Formula & Space group & Functional & Remark & Result \\
\hline
Fr$_{2}$NaDyI$_{6}$ & Fm-3m & r2SCAN+rVV10 & 4f levels left out & energy above the hull (EAH) 3 meV atom⁻¹; calculated density 5.19 g cm⁻³; formation energy E$_{f}$ calculated with spin–orbit coupling (SOC) -1.650 eV/atom \\
cubic Laves phase LuCo$_{2}$ & Fd-3m & r²SCAN & - & intraband plasma frequency 3.47 eV; rms Fermi velocity ⟨v_F²⟩^(1/2) 2.51 ×10⁵ m/s; product of resistivity and mean free path 13.2 ×10⁻¹⁶ Ω m²; spin polarization P of the electric current 43 % \\
Na$_{2}$Li$_{2}$ZnTeO$_{6}$ & C2 & r²SCAN & - & energy above the hull (EAH) 0.0 meV atom⁻¹; atomisation energy per atom 3.96 eV/atom; calculated density 4.60 g cm⁻³; formation energy E$_{f}$ calculated with spin–orbit coupling (SOC) -1.779 eV/atom \\
TmAgS$_{2}$ & I4$_{1}$md & r²SCAN & - & electron effective mass 0.29 m_e \\